Calculated properties

## cubic ZnTe (space group F-43m), phosphorus–hydrogen defect pair (P_Te–H_i), 0 charge state, C_3v configuration
DFT (r2SCAN) results
remark: the defect has a further local mode, which wasn't calculated
P-H bond distance at the defect in the 64-site cell with one k-point: 1.431 Å
total spin magnetic moment: 0 Bohr magnetons